Computed values

Ge-doped GaN (P63mc, 1.39% of N sites substituted, 6.1×10²⁰ cm⁻³), periodic neutral impurities, r2SCAN lattice of the undoped host, spin-orbit coupling neglected
functional: r2SCAN meta-GGA
remark: not checked against measurements
theoretical mean energy of the majority-spin Ge p level in the gap (above the valence band edge): 0.74 eV
theoretical bottom of the majority-spin Ge p level in the gap (above the valence band edge): 0.64 eV
theoretical top of the majority-spin Ge p level in the gap (above the valence band edge): 0.80 eV
occupancy f of the majority-spin gap level with Ge p character: 100 %
share on Ge of the majority-spin Ge p level in the gap: 28 %